a-SiO₂ with a surface OH coverage of 4.1 per nm², reaction O-[C4H12NSi]* + MoCl5 → O-MoCl4* + [C4H12NSi]Cl at a full inhibitor layer of bis(dimethylamino)dimethylsilane (bound by SiMe2(NMe2)2 + H* → SiC4H12N* + C2H7N; 2.1 per nm²), 1.45 nm² supercell
functional: optB88-vdW//r2SCAN+rVV10
remark: not checked against measurements; one patch of a glass that a learned potential made; the slab has a lower form
transition-state energy (relative to the separated reactants): 1.47 eV
activation barrier (from the adsorbed state): 2.50 eV
reaction energy (from the separated reactants to the adsorbed products): -0.12 eV
reaction energy (from the separated reactants to the separated products): 0.55 eV

β-phase Si₃N₄(0001) covered by 6.0 OH and 6.0 NH per nm², reaction O-[C3H9Si]* + HfCl4 → O-HfCl3* + [C3H9Si]Cl at a full inhibitor layer of (dimethylamino)trimethylsilane (bound by SiMe3(NMe2) + H* → SiC3H9* + C2H7N; 2.0 per nm²), less one molecule per cell,, 1.50 nm² supercell
functional: r2SCAN+rVV10
remark: not checked against measurements; the slab has a lower form
transition-state energy (relative to the separated reactants): 1.55 eV
activation barrier (from the adsorbed state): 3.37 eV
reaction energy (from the separated reactants to the adsorbed products): -0.23 eV
reaction energy (from the separated reactants to the separated products): 0.40 eV